Simulation summary

Br2Cr2OS in Pmmn (at 1.5 GPa) was studied in PBE0, where its calculated band gap equals 2.84 eV.
Within PBEsol+DMFT, S6SnVZr in P3m1 is found to have a calculated band gap of 0.00 eV.
AgAsLi2S3Se in Cm was studied in r2SCAN, where its calculated band gap equals 1.53 eV.
Within LDA, C2N2S2Se in Pnma (at 1.5 GPa) is found to have a calculated band gap of 1.75 eV.